Calculated properties

We ran r²SCAN on MnMoPt₆ in P4/mmm and found that its elastic constant C11 is 355 GPa, its elastic constant C12 is 200 GPa, its elastic constant C13 is 201 GPa, its elastic constant C33 is 342 GPa, its elastic constant C44 is 129 GPa and its elastic constant C66 is 129 GPa.
We ran r²SCAN on Ga₂TiZr₆ in P6̄2m and found that its optical reflectivity R at 450 nm is 49 %, its optical reflectivity R at 550 nm is 56 %, its optical reflectivity R at 633 nm is 58 % and its optical reflectivity R at 650 nm is 59 %.
We ran r2SCAN+rVV10 on AuAt in C2/m and found that its volume per atom is 36.1 Å³ per atom.
When Al₁₂La₄Pd in Im3̄m is calculated with r²SCAN, the imaginary part of the dielectric constant due to interband transitions at 0.5 eV is 75, the imaginary part of the dielectric constant due to interband transitions at 0.75 eV is 52, the imaginary part of the dielectric constant due to interband transitions at 1 eV is 46, the imaginary part of the dielectric constant due to interband transitions at 1.25 eV is 34, the imaginary part of the dielectric constant due to interband transitions at 1.5 eV is 31 and the imaginary part of the dielectric constant due to interband transitions at 2 eV is 27.
When Ga₂NaPt₂ in P4/mbm is calculated with r²SCAN, the imaginary part of the dielectric constant due to interband transitions at 0.5 eV is 41, the imaginary part of the dielectric constant due to interband transitions at 0.75 eV is 40, the imaginary part of the dielectric constant due to interband transitions at 1 eV is 24, the imaginary part of the dielectric constant due to interband transitions at 1.25 eV is 15, the imaginary part of the dielectric constant due to interband transitions at 1.5 eV is 16 and the imaginary part of the dielectric constant due to interband transitions at 2 eV is 9.4.
When Ca2B8O15 in P-1 is calculated with r²SCAN, the net magnetization is 0.044 T.
When La₅Te₆ in C2/m is calculated with r2SCAN+rVV10, the average Bader volume per La atom is 24.4 Å3 and the average Bader volume per Te atom is 45.9 Å3.
When La₃Pd₅Si in Imma is calculated with r²SCAN, the formation enthalpy is -0.92 eV per atom.